| Formula | Space group | Functional | Result |
|---|---|---|---|
| MgZr$_5$Al$_3$ | P6$_3$/mcm, No. 193 | r2SCAN | elastic constant (C11) 191 GPa; elastic constant (C12) 77.4 GPa; elastic constant (C13) 42.5 GPa; elastic constant (C33) 204 GPa; elastic constant (C44) 61.3 GPa |
| YRh$_3$C | Pm-3m, No. 221 | r2SCAN | elastic constant (C11) 326 GPa; elastic constant (C12) 157 GPa; elastic constant (C44) 80.4 GPa |
| Zr$_6$CuAs$_2$ | P-62m, No. 189 | r2SCAN | elastic constant (C11) 223 GPa; elastic constant (C12) 89.0 GPa; elastic constant (C13) 82.2 GPa; elastic constant (C33) 194 GPa; elastic constant (C44) 81.8 GPa |
| CaYZn10 | Pmmm | r2SCAN | elastic constant (C44) 44.6 GPa; elastic constant (C55) 60.2 GPa; elastic constant (C66) 60.2 GPa |
| Sr$_3$LaTi$_2$O$_8$ | P1, No. 1 | r2SCAN+U | elastic constant (C24) 7.4 GPa; elastic constant (C25) -1.3 GPa; elastic constant (C26) 2.0 GPa; elastic constant (C34) -4.3 GPa; elastic constant (C35) 9.8 GPa; elastic constant (C36) -8.6 GPa |
| olivine-type Mn$_2$SiS$_4$ | - | r2SCAN | elastic constant (C11) 93.9 GPa; elastic constant (C12) 40.3 GPa; elastic constant (C13) 36.4 GPa; elastic constant (C22) 94.2 GPa; elastic constant (C23) 37.1 GPa; elastic constant (C33) 146 GPa |
| SrCaSiO$_4$ | P2$_1$/m, No. 11 | r2SCAN | elastic constant (C46) -9.3 GPa |
| Nb5Rh6Ga | Immm | r2SCAN | elastic constant (C11) 291 GPa; elastic constant (C12) 202 GPa; elastic constant (C13) 188 GPa; elastic constant (C22) 346 GPa; elastic constant (C23) 179 GPa; elastic constant (C33) 324 GPa |